DFT results

| Formula | Symmetry | Theory | Mean Bader basin volume (Ca) [Å³] | Mean Bader basin volume (Y) [Å³] | Mean Bader basin volume (Pd) [Å³] |
|---|---|---|---|---|---|
| orthorhombic CaPdY2 | Cmcm | DFT-r2SCAN | 17.3 | 29.5 | 40.3 |